Computed values

DFT (r2SCAN) gives Cr at the Σ5 (310)[001] symmetric tilt grain boundary in fcc Ir (substituting for Ir 2.3 Å from the boundary plane, one solute atom per 0.94 nm²) (remark: this method missed its lab check) a segregation energy from substitutional solution in bulk iridium (negative when the solute is bound) of 0.06 eV. r2SCAN+rVV10 predicts that phosphorus at the coincidence interface joining Ir(111) to a graphene bilayer (substituting for Ir 1.7 Å from the interface plane, one solute atom per 0.83 nm², matched at 13:16 surface cells, rotated by 13.9°, graphene strained by -0.5% and -0.5%) (remark: not checked against measurements; an idealized interface, with no sites tried inside the graphene) has a segregation energy from substitutional solution in bulk iridium (negative when the solute is bound) of -1.76 eV. RPBE gives Ni at the Ir(111)/β-Si3N4(0001) coincidence interface (A = 1.60 nm² per solute, coincidence lattice of 25:3 surface meshes, azimuthal rotation 30°, Si3N4 strained by 3.2% and 3.2%) (remark: not checked against measurements; an idealized interface, with no sites tried inside the Si3N4) a solute segregation energy to the lowest-energy site from a substitutional site in bulk Ir (negative if bound) of -0.46 eV. RPBE predicts that Nb at the coincidence interface of Ir(111) with Ti-terminated TiN(111) (one solute atom per 1.02 nm², matched at 16:13 surface cells, rotated by 13.9°, TiN strained by 0.8% and 0.8%) (remark: not checked against measurements; an idealized interface, with no sites tried inside the TiN) has a solute segregation energy to the lowest-energy site from a substitutional site in bulk Ir (negative if bound) of 0.15 eV.